Computed values

DFT-r2SCAN gives CoNi2Ga2Ge [P212121] a volume per atom of 12.2 A^3/atom.
DFT-r2SCAN gives CuIrTi2Ge2 [I-42d] a volume per atom of 16.5 A^3/atom.
DFT-r2SCAN gives YIn4O6 [I4/mmm] a volume per atom of 16.8 A^3/atom.
DFT-r2SCAN predicts that Ga2PtGeS4 [P1] has a volume per atom of 19.3 A^3/atom.
DFT-r2SCAN predicts that pyrite-type CdO2 has a volume per atom of 12.5 A^3/atom.
DFT-r2SCAN gives CrAl2MnN4 [I-4] a volume per atom of 11.0 A^3/atom.
DFT-r2SCAN predicts that Sc2IrO6 [P42/mnm] has a volume per atom of 11.7 A^3/atom.
DFT (LDA) gives NiLu4N3 [P4mm] a volume per atom of 13.7 A^3/atom.
r2SCAN+rVV10 gives In3AuTe5 [P1] a volume per atom of 34.1 A^3/atom.
DFT-r2SCAN gives V5S8 [C2/m] a volume per atom of 19.2 A^3/atom.
r2SCAN+U predicts that V2O3F [Cmcm] has a volume per atom of 10.6 A^3/atom.
DFT-PBEsol gives HfTaN [P4/nmm] a volume per atom of 13.8 A^3/atom.
DFT-r2SCAN gives Ti2B2C [P6_3/mmc] a volume per atom of 9.2 A^3/atom.
r2SCAN+rVV10 predicts that BiAl2Sn3P2Se4S8I [P1] has a volume per atom of 28.6 A^3/atom.
r2SCAN+rVV10 predicts that Au3AgRb3 [Cmcm] has a volume per atom of 30.9 A^3/atom.
DFT-r2SCAN gives Nd3ON2 [P-3m1] a volume per atom of 18.8 A^3/atom.
DFT-r2SCAN gives Li2TiS3 [C2/m] a volume per atom of 16.4 A^3/atom.
optB86b-vdW gives AgTe2 [P-3m1] a volume per atom of 26.5 A^3/atom.
DFT-r2SCAN predicts that Bi6Ba5O18 [R3] has a volume per atom of 15.7 A^3/atom.
DFT-r2SCAN gives V3Cr3Ge2 [Ia-3d] a volume per atom of 12.6 A^3/atom.
DFT-r2SCAN predicts that Cu4ZnAl [Amm2] has a volume per atom of 12.2 A^3/atom.
DFT-r2SCAN predicts that CaRe2O8 [P213] has a volume per atom of 20.3 A^3/atom.
DFT-r2SCAN predicts that ReWAgCaO8 [P2/c] has a volume per atom of 13.4 A^3/atom.
DFT-r2SCAN predicts that Mn2Li4As3 [Imm2] has a volume per atom of 18.2 A^3/atom.